Calculated properties

*CCCHCHCHCC + *O → *CCCHCCHCC + *OH on Ru(10-15) / optB88-vdW//rev-vdW-DF2 (remark: not checked against measurements) / energy of reaction with all species adsorbed separately 0.43 eV
reaction Mo(CH2CCH2)Cp(CO)2* → MoCp(CO)2* + CH2CCH2* on Mo(111) / r2SCAN+rVV10//rev-vdW-DF2 (remark: this method puts whole depositions too far uphill) / energy of reaction with all species adsorbed separately -0.32 eV
otherwise H-covered 4H-SiC(0001) with bilayer steps, reaction Br* + H* → HBr(g) (recombinative desorption) at two neighbouring atoms of a step's edge (C-Br and C-H), 2.62 nm² cell / r2SCAN+rVV10 (remark: not checked against measurements) / reaction energy including product desorption 3.08 eV
*Al(C2H5)3Br + *ScBr2 → *Al(C2H5)2Br + *Sc(C2H5)Br2 on the mixed Al/Sc-terminated Al3Sc(111) surface / RPBE//rev-vdW-DF2 (remark: this method puts whole depositions too far uphill) / energy of reaction with all species adsorbed separately -0.47 eV
the reaction SiCl2I2* → SiCl2I* + I* on Ni/Si-terminated NiSi(111) / optB88-vdW//rev-vdW-DF2 (remark: not checked against measurements) / energy of reaction with all species adsorbed separately -1.71 eV
the reaction SiH* → H* + Si* on Si-terminated MnP-type RhSi(011) (axes b < a < c) / r2SCAN+rVV10//rev-vdW-DF2 (remark: not checked against measurements) / energy of reaction with all species adsorbed separately -0.21 eV
reaction HCl* → Cl* + H* on Si-terminated C54-TiSi2(111) / r2SCAN+rVV10//rev-vdW-DF2 (remark: not checked against measurements) / energy of reaction with all species adsorbed separately -1.13 eV
the reaction SiH4* → SiH3* + H* on Ir(111) precovered with 7.8 Si per nm², 1.03 nm² cell / rev-vdW-DF2 (remark: not checked against measurements) / energy of reaction with all species adsorbed separately -0.98 eV
loss of one Br atom from adsorbed SiBr3CH3 to the W(110) surface, leaving SiBr2CH3* and Br* / optB88-vdW//rev-vdW-DF2 (remark: not checked against measurements) / energy of reaction with all species adsorbed separately -2.57 eV
loss of one H atom from adsorbed CH3NCH2 to the Cu(111) surface, leaving CH2NCH2* and H* / RPBE//rev-vdW-DF2 (remark: not checked against measurements) / energy of reaction with all species adsorbed separately 0.92 eV
reaction SiCl* + H* → HCl* + Si* on Si-terminated NbSi2(10-12) / rev-vdW-DF2 (remark: not checked against measurements) / energy of reaction with all species adsorbed separately 1.57 eV
a-Al2O3 (7.2 OH/nm²), reaction Mo(CO)6 → Mo(CO)5* + CO at a full inhibitor layer of butanoic acid (bound by nPrCOOH + OH* → C4H7O2* + H2O; 4.5 per nm²), less one molecule per cell,, A = 1.11 nm² per cell / r2SCAN+rVV10 (remark: not checked against measurements; one patch of a glass that a learned potential made; the reference layer relaxed to a lower form; the slab has a lower form) / reaction energy from the separated reactants to the adsorbed products 0.79 eV / E(separated products) − E(separated reactants) 0.91 eV
a-Ta2O5 (4.7 OH/nm²), reaction O-[C3H9Si]* + Hf(NMe2)4 → O-Hf(NMe2)3* + [C3H9Si]NMe2 (Hf(NMe2)4 = tetrakis(dimethylamido)hafnium) at a full inhibitor layer of (dimethylamino)trimethylsilane (bound by SiMe3(NMe2) + H* → SiC3H9* + C2H7N; 3.9 per nm²), less one molecule per cell,, A = 1.27 nm² per cell / rev-vdW-DF2//r2SCAN+rVV10 (remark: not checked against measurements; one patch of a glass that a learned potential made; the slab has a lower form) / reaction energy from the separated reactants to the adsorbed products 0.29 eV / E(separated products) − E(separated reactants) -0.41 eV
Cl-covered Ta(110) (4.9 Cl atoms per nm² on the terrace), etch step *TaCl4 + *Cl → TaCl5(g) (the Ta is an adatom, and takes Cl from the terrace), surface area of 1.23 nm² per cell / r2SCAN+rVV10 (remark: not checked against measurements; its electronic state is in doubt) / reaction energy to the adsorbed product in its lowest form found 0.82 eV / E_des of the product from its lowest-energy adsorbed state found 4.51 eV
the reaction chain-C6* → 2 CCC* on Al-terminated Al3Ti(110), chain-C6: a chain of bare carbon atoms / r2SCAN+rVV10//rev-vdW-DF2 (remark: not checked against measurements) / energy of reaction with all species adsorbed separately -2.04 eV
surface reaction SiF(ads) + H(ads) → HF(ads) + Si(ads) on Ni-terminated δ-Ni2Si(100) (lattice parameters b < a < c) / rev-vdW-DF2 (remark: not checked against measurements; the surface itself rearranges) / energy of reaction with all species adsorbed separately 1.29 eV